DFT (r2SCAN) predicts that an O vacancy near the interface of SiO2 on the polar faces of 4H-SiC (model 3) (1.1 Å into the amorphous SiO2 from interface 1, the Si face, (0001), of 4H-SiC against SiO2, at a site bonded to 2 Si) (remark: one site in one model; shallow levels aren't counted) has an equilibrium defect charge at EF − EV = 0, referenced to the 4H-SiC valence band of 2 e and an equilibrium defect charge with EF aligned to the bottom of the conduction band of 4H-SiC of 0.00 e.